According to HSE06 hybrid DFT, a neutral vacant N site (site 4 of 5) in Ga2In4N5As (space group P1) (vs. pure elements, 24 atoms/cell) (remark: doubtful: it includes the strain energy of another functional's geometry) has a formation energy of 1.08 eV.
At the optB88-vdW level, neutral interstitial Ca in La3CaTe4 (space group Cmmm) (vs. pure elements, 32 atoms/cell) (remark: doubtful: it includes the strain energy of another functional's geometry) shows a formation energy of 2.75 eV.
According to BLYP, a neutral vacant Au site (site 1 of 2) in ZnAgAu6Sr2 (space group C2/m) (vs. pure elements, 30 atoms/cell) (remark: doubtful: it includes the strain energy of another functional's geometry) has a formation energy of 0.13 eV.
At the HSE06 hybrid DFT level, a neutral He interstitial in SrMg2Zn9 (space group C2/m) (36-atom cell, from the pure elements) (remark: doubtful: it includes the strain energy of another functional's geometry) shows a formation energy of 1.95 eV.
According to r2SCAN+D3(BJ), a neutral vacant N site in GaZr2N (space group R3m) (vs. pure elements, 28 atoms/cell) has a formation energy of 4.93 eV.
At the HSE06 hybrid DFT level, a neutral vacant C site (next to 6 Ta) in Ta2HfV2C5 (space group R3m) (vs. pure elements, 40 atoms/cell) (remark: doubtful: it includes the strain energy of another functional's geometry) shows a formation energy of 0.56 eV.
According to rVV10, a neutral F interstitial in Sn2PtSe6 (space group P-31m) (27-atom cell, from the pure elements) has a formation energy of -1.22 eV.
According to HSE06 hybrid DFT, a neutral La vacancy (8-fold site) in La3YGa4 (space group P4/mmm) (32-atom cell, from the pure elements) (remark: doubtful: it includes the strain energy of another functional's geometry) has a formation energy of 2.50 eV.
At the HSE06 hybrid DFT level, a neutral Ga interstitial in GaAlPSb (space group P-4m2) (32-atom cell, from the pure elements) (remark: doubtful: it includes the strain energy of another functional's geometry) shows a formation energy of 2.45 eV.
According to MS-B86bl, a neutral Se vacancy in Pd3Pb2Se2 (space group R-3m) (28-atom cell, from the pure elements) (remark: doubtful: it includes the strain energy of another functional's geometry) has a formation energy of 2.03 eV.
According to r2SCAN meta-GGA, neutral antisite Ga on the Pt sublattice in GaPtRh6 (space group C2/m) (vs. pure elements, 32 atoms/cell) has a formation energy of -1.37 eV.
According to r2SCAN+rVV10, a neutral vacant In site (site 7 of 8) in ordered InP0.875Sb0.125 (space group R3m) (vs. pure elements, 48 atoms/cell) (remark: doubtful: it includes the strain energy of another functional's geometry) has a formation energy of 1.67 eV.
According to PET-MAD-S 1.6 (machine-learned potential), a neutral vacant vanadium site (site 2 of 7) in Pd3V13 (space group Amm2) (32-atom supercell, V-rich conditions) has a formation energy of 1.97 eV.
According to MACE-MPA-0 (machine-learned potential), a neutral vacant Si site (site 4 of 5) in Ge4Si5C3 (space group P3m1) (vs. pure elements, 48 atoms/cell) (remark: doubtful: a label or description may not fit the structure that was computed) has a formation energy of -0.58 eV.
According to r2SCAN meta-GGA, a neutral vacant Lu site (site 2 of 2) in ScLu2YO6 (space group R3) (vs. pure elements, 30 atoms/cell) has a formation energy of 14.17 eV.
According to SCAN+rVV10, neutral antisite Cd on the P sublattice (next to 1 Ag, 3 Cd and 3 La) in CdAgLaP2 (space group P3m1) (vs. pure elements, 30 atoms/cell) (remark: doubtful: it includes the strain energy of another functional's geometry) has a formation energy of 2.86 eV.
According to DFT (PBEsol), a neutral H interstitial in Zr4N3 (space group C2/m) (42-atom supercell, Zr-rich conditions) has a formation energy of -0.72 eV.
According to r2SCAN meta-GGA, a neutral vacant S site (3-fold site) in Cu5LaBa2S6 (space group C2/m) (vs. pure elements, 42 atoms/cell) (remark: doubtful: it includes the strain energy of another functional's geometry) has a formation energy of 3.11 eV.
According to PBEsol+D3(BJ), neutral antisite Se on the Te sublattice in Al2TeSe4 (space group I4/m) (vs. pure elements, 28 atoms/cell) (remark: doubtful: it includes the strain energy of another functional's geometry) has a formation energy of 0.46 eV.
According to DFT-LDA, neutral antisite Y on the Ir sublattice in RhIrY2 (space group P4/mmm) (vs. pure elements, 32 atoms/cell) (remark: doubtful: it includes the strain energy of another functional's geometry) has a formation energy of 1.87 eV.
At the TPSS level, a neutral vacant S site in PdS (space group P-3m1) (Pd-rich chemical potentials, 36 atoms per supercell, biaxial ε_∥ = +2% in (0001)) (remark: doubtful: it includes the strain energy of another functional's geometry) shows a formation energy of 0.02 eV.
According to r2SCAN meta-GGA, neutral antisite Zr on the Ti sublattice (site 2 of 2) in ordered Zr0.5Ti0.5N (space group P-3m1) (vs. pure elements, 48 atoms/cell) has a formation energy of 0.01 eV.
At the OFR2 level, a neutral Mo vacancy (site 1 of 2) in WTiMo2S8 (space group Pmm2) (24-atom cell, from the pure elements) (remark: doubtful: it includes the strain energy of another functional's geometry) shows a formation energy of 6.57 eV.
At the rVV10 level, neutral antisite Mo on the Se sublattice in VMoS2Se2 (space group P-6m2) (vs. pure elements, 24 atoms/cell) shows a formation energy of 3.51 eV.